Calculated properties

- SnHf2GeO8 (space group #35): PBEsol static k value 22.9
- PbCs2Cl2At2 (space group #139), +2% uniaxial strain parallel to [110]: r²SCAN static k value 11.7
- Zn2LiNaRb2O4 (space group #8): PBEsol static k value 11.3
- Ca3PBr3 (space group #221): PBEsol static k value 11.3
- Ruddlesden-Popper Sr2TiO4 (space group I4/mmm), +3.6% shear strain between [110] and [001]: r²SCAN+D3(BJ)-ATM static k value 53.5 [measured: unstrained Sr2TiO4 (I4/mmm): static permittivity = 37 (ceramic, microwave frequency)]
- LaCoH6 (space group R-3m): LDA static k value 28.4
- TaKF6 (space group #166), lattice fixed to that of TlTaF6: r²SCAN static k value 11.6
- WZn2CaO6 (space group #146): PBEsol static k value 20.9
- CdBe4S2Se3 (space group Imm2), +3% uniaxial strain along [010], other dimensions held: PBEsol static k value 9.1
- alpha-Mg2C3, biaxially strained by -1.2% in the (001) plane: r²SCAN static k value 9.9
- GaInCdSiO6 (space group #146): PBEsol static k value 14.0
- Ag2CuC3N3S3 (space group #8), biaxially strained by +1.2% in the (001) plane: r²SCAN static k value 6.4
- TaCu3S2Te2 (space group #35), under 6 GPa: r²SCAN static k value 8.8
- SrLa2ZrO6 (space group R-3): r²SCAN static k value 26.7
- CdKSbBrF5 (space group #1): PBEsol static k value 9.1
- PbBaO3 (space group #148): PBEsol static k value 15.4
- CdHgC4N4S4 (space group #82), +3% uniaxial strain parallel to [100]: r²SCAN static k value 6.9
- ZnS (space group P63mc), at 10 GPa: r²SCAN static k value 7.6 [measured: ZnS (phase not stated) at ambient pressure: static permittivity = 8.32]
- HgK2SiSe4 (space group #121), +2.4% uniaxial strain parallel to [001]: r²SCAN static k value 12.2
- AuAgY2S4 (space group #6): PBEsol static k value 15.5
- NbAlBa2O6 (space group #225), +1% uniaxial strain parallel to [111]: PBEsol static k value 27.5
- ordered Mg0.5Hg0.5S (space group #166), biaxially strained by +0.5% in the (0001) plane: r²SCAN static k value 8.1
- NbNaRb2Se4 (space group #121): PBEsol static k value 8.9
- OsCa2O6 (space group #147), lattice fixed to that of Sr2OsO6: r²SCAN+D3(BJ) static k value 39.0
- CaSrNCl (space group #166): r²SCAN+D4 static k value 12.9
- RbHS (space group #63), +2% equibiaxial strain in (001), other strain components zero: r²SCAN static k value 6.1
- Rb2SrOsO6 (space group Fm-3m): PBEsol (remark: doubtful) static k value 15.8
- BiLa3Sc4O12 (space group #1), +2% equibiaxial strain in (001), other strain components zero: PBEsol static k value 38.4
- Al2Ga4P3As3 (space group #115), +4.5% uniaxial strain parallel to [100]: r²SCAN+D4 (remark: doubtful) static k value 11.8
- InScAl3N5 (space group R3m), +2.4% uniaxial strain along [0001], other dimensions held: r²SCAN static k value 10.4
- Sn3PO4F3 (space group R3): r²SCAN static k value 16.0
- Nb2SnSrO8 (space group #12): PBEsol static k value 8.5